SevenNet-l3i5 (machine-learned potential) predicts that ScTi2Cr3 [P4/mmm] (+1.2% biaxial strain in the (001) plane) has an atomic volume of 15 Å³/atom.
DFT-HSE06 predicts that TiN [P6_3/mmc, No. 194] (remark: doubtful: it includes the strain energy of another functional's geometry) has an energy relative to the WC-type phase of -94.62 meV atom⁻¹.
OFR2 predicts that In5GaAs2Sb4 [Pm, No. 6] (remark: doubtful) has an electronic DOS in a window of about ±0.4 eV centered on the Fermi energy of 0.482 states/eV per atom.
MACE-MPA-0 (machine-learned potential) gives YRh2GaSn [P4/nmm] an atomic volume of 20 Å³/atom.
DFT-r2SCAN gives Au2ScInS4 [P222_1, No. 17] a CBM effective mass of 1.07 m0.
DFT-HSE06 gives In2Au2Sn [P3m1, No. 156] a theoretical VBM–CBM gap of 0.0 eV.
DFT (LDA) gives Co2AgGe4 [R-3m, No. 166] an atomic volume of 15 Å³/atom.
DFT-r2SCAN gives CaIn3 [Pm-3m] (on the lattice of CaPb3) (remark: doubtful) an electronic DOS in a window of about ±0.2 eV centered on the Fermi energy of 0.541 states/eV per atom and an average Fermi velocity of 8.313 10⁵ m/s.
DFT-r2SCAN gives Y3O4At [P4/mmm] an onset energy of strong light absorption (abs. coeff. 10/μm) of 3.948 eV, a reflectance at 589 nm of 15.14 %, an index of refraction n for 589 nm light of 2.274, an imaginary part of the refractive index at 589 nm of 0.000, an index of refraction n for 193 nm light of 2.522 and an imaginary part of the refractive index at 193 nm of 1.020.
DFT-PBEsol predicts that Ti6Ga2N [Fm-3m, No. 225] has a lowest ω_opt(Γ) (< 0 if imaginary) of 127.1 cm-1.
DFT-HSE06 predicts that Fe5Pt3 [I4/mmm, No. 139] has an atomic volume of 14 Å³/atom.
OFR2 gives K2VFCl4 [P4/mmm, No. 123] an electronic DOS in a window of about ±0.2 eV centered on the Fermi energy of 0.362 states/eV per atom, a degree of spin polarisation around EF of 100 % and a largest atomic spin magnetic moment of 1.834 μB.